triclinic CsPa₂Br₈ (space group P-1) by r2SCAN+rVV10 -> electron effective mass along [1−10] 2.8 m₀
monoclinic Na₂NiCl₂F₂ (space group C2/m) by HSE06 -> calculated direct gap Eg^dir 5.12 eV